Computed values

Crystal & Space group & Theory & Reflectivity at 450 nm [%] & Reflectivity at 550 nm [%] & Reflectivity at 633 nm [%] & Reflectivity at 650 nm [%] \\
\hline
Y6ON5 & C2/m & DFT-r2SCAN & 22 & 13 & 6 & 5 \\
Zr4CuZn & P4/mmm & DFT-r2SCAN & 60 & 56 & 57 & 57 \\
PtZnSi & Pnma & DFT-r2SCAN & 51 & 55 & 56 & 56 \\
BaAg2In3 & Cmcm & DFT-r2SCAN & 64 & 62 & 62 & 62 \\
Pd2Pt3 & I4/mmm & DFT-r2SCAN & 70 & 75 & 78 & 79 \\
SrPdCuAs2 & P4/nmm & DFT-r2SCAN & 27 & 25 & 49 & 53 \\
Hf3Zr4P8 & C2/m & DFT-r2SCAN & 35 & 39 & 44 & 44 \\
Y5Rh6In & Immm & DFT-r2SCAN & 34 & 42 & 52 & 53 \\